Computed values

At the DFT (r2SCAN) level, orthorhombic Ba3BiN4 in Immm, no. 71 shows a density of 5.54 g/cm³, an energy above competing phases of 123 meV/atom, a cohesive energy of 4.10 eV/atom and a states at Fermi level of 0.53 per eV per atom.
At the r²SCAN+rVV10 level, tetragonal SnS (tin monosulfide) in P41212, no. 92 shows a density of 5.18 g/cm³, an energy above competing phases of 16 meV/atom and a cohesive energy of 3.78 eV/atom. In experiments on SnS (Pnma), the density is 5.08 g/cm³ (288 to 298 K) and the cohesive energy is 682 kJ/mol (heats of formation).
According to r²SCAN+rVV10, CdZnSi2P4 in I-4 has a density of 3.73 g/cm³, an energy above competing phases of 13 meV/atom and a cohesive energy of 3.68 eV/atom.
At the r²SCAN+rVV10 level, CrSiS3 in C2/m shows a density of 3.10 g/cm³, an energy above competing phases of 24 meV/atom and a cohesive energy of 4.39 eV/atom.
According to DFT (r2SCAN), wurtsalt ZnZrN2 has a density of 6.23 g/cm³, an energy above competing phases of -57 meV/atom and a cohesive energy of 5.30 eV/atom.
According to DFT (r2SCAN), hexagonal LiBaC12 in P6/mmm, no. 191 has a density of 3.28 g/cm³, an energy above competing phases of 1 meV/atom, a cohesive energy of 6.87 eV/atom and a states at Fermi level of 0.19 per eV per atom.
According to DFT (r2SCAN), tetragonal scheelite bismuth vanadate has a density of 7.06 g/cm³, an energy above competing phases of -61 meV/atom and a cohesive energy of 5.17 eV/atom. In the lab, BiVO4 (pucherite, Pbcn) shows a density of 6.69 g/cm³.
According to r²SCAN+rVV10, Hf3Se4 in P63/mmc has a density of 9.48 g/cm³, an energy above competing phases of 114 meV/atom, a cohesive energy of 5.74 eV/atom and a states at Fermi level of 0.69 per eV per atom.
According to r²SCAN+rVV10, tetragonal In4Ga in I4/m, no. 87 has a density of 7.27 g/cm³, a cohesive energy of 2.67 eV/atom and a states at Fermi level of 0.39 per eV per atom.
At the DFT (PBEsol) level, hexagonal ScZr2 in P6/mmm, no. 191 shows a density of 5.69 g/cm³, an energy above competing phases of -3 meV/atom and a states at Fermi level of 1.08 per eV per atom.
At the DFT (r2SCAN) level, tetragonal Pb9Mn3O16 in P-4n2, no. 118 shows a density of 8.39 g/cm³, an energy above competing phases of 31 meV/atom and a cohesive energy of 4.35 eV/atom.
According to r²SCAN+rVV10, rhombohedral ThMo6Te6Se2 in R-3, no. 148 has a density of 8.07 g/cm³, an energy above competing phases of 25 meV/atom and a cohesive energy of 4.74 eV/atom.
According to DFT (r2SCAN), CdTeSe in P213 has a density of 6.31 g/cm³, an energy above competing phases of 122 meV/atom and a cohesive energy of 2.34 eV/atom.
At the DFT (r2SCAN) level, orthorhombic K3LiSi4 in Pnma, no. 62 shows a density of 1.72 g/cm³, an energy above competing phases of 4 meV/atom and a cohesive energy of 3.02 eV/atom.
At the r²SCAN+rVV10 level, orthorhombic Cs5RbO in Immm, no. 71 shows a density of 2.44 g/cm³, an energy above competing phases of 23 meV/atom, a cohesive energy of 1.59 eV/atom and a states at Fermi level of 0.51 per eV per atom.
According to optB86b-vdW, hexagonal SrSe2 in P63/mmc, no. 194 has a density of 3.88 g/cm³ and an energy above competing phases of 242 meV/atom.